Calculated properties

Q: What does r2SCAN give for Sn$_{3}$Fe (No. 64)?
A: The magnetization M is 0.56 μ_B/atom.

Q: What does r2SCAN give for the TlZr$_{2}$B$_{3}$ (0001) surface (No. 187)?
A: The specific surface energy is 0.42 J/m2.

Q: What does r2SCAN give for Ti3Ir2C2 (R-3m)?
A: The bulk modulus K is 249 GPa.

Task: estimate the r2SCAN+rVV10 result for Ga2Se2S (R3m).
Answer: volumetric mass density 4.96 g/cm³, energy relative to competing phases 93 meV atom⁻¹ and E$_{coh}$ 3.55 eV/atom

Q: What does r2SCAN+rVV10 give for Sb$_{4}$O$_{4}$F (No. 8) (NM calculation)?
A: The volumetric mass density is 5.50 g/cm³ and the E$_{coh}$ is 3.88 eV/atom.

Q: What does r2SCAN give for the Pt$_{5}$K (11$\bar{2}$0) surface (No. 191)?
A: The specific surface energy is 1.33 J/m2.

Q: What does r2SCAN give for K2Ba6CuTa3Nb6O30 (P2/m)?
A: The average volume per atom is 15.3 A^3/atom.

Task: estimate the derived from HSE06, and from a hydrogen-like model (on r2SCAN's band mass), and from the study of a defect (r2SCAN, against HSE06's band edges) result for a P substitutional on Si in GeSi$_{11}$As (No. 8).
Answer: formation energy of the donor in its ionized state for E$_{F}$ at the bottom of the conduction band -0.33 eV

Q: What does r2SCAN give for Au$_{4}$Ti$_{4}$C$_{3}$ (No. 166)?
A: The shear modulus G is 81 GPa and the Young modulus is 210 GPa.

Q: What does PBEsol give for HfTiCN (R3m)?
A: The bulk modulus K is 268 GPa.

Q: What does PBE0 give for TaSm$_{2}$PrO$_{7}$ (No. 63)?
A: The volumetric mass density is 7.87 g/cm³ and the energy relative to competing phases is -2 meV atom⁻¹.

Task: estimate the r2SCAN result for the Sn$_{3}$PdCa$_{24}$O$_{32}$ (0 1 0) surface (No. 38).
Answer: specific surface energy 1.41 J/m2